Computed values

crystal	system	method	remark	reaction enthalpy at 298 K [eV]
reaction Co(Me-amd)2(g) + 3/2 chd(g) → Co(s) + 13/2 C2H4(g) + 4 HCN(g)	Me-amd: N,N'-dimethylacetamidinate, chd: 1,3-cyclohexadiene	ωB97M(2) with measured sublimation enthalpies	the same calculation in ωB97M-V missed its lab check	6.15